First-principles data

Formula & Symmetry & Theory & Remark & Highest zone-center phonon [cm-1] \\
\hline
Zr$_3$Se$_4$Te$_2$ & P3m1 & r²SCAN+D3(BJ) & without LO-TO splitting & 254 \\
Sc$_4$PS$_4$ & I4/m & PBEsol & without LO-TO splitting & 358 \\
K$_2$FCl & R$\bar{3}$m & SevenNet-0 (machine-learned potential) & without LO-TO splitting & 181 \\
Zr2GaN & R-3m & r2SCAN & without LO-TO splitting & 503 \\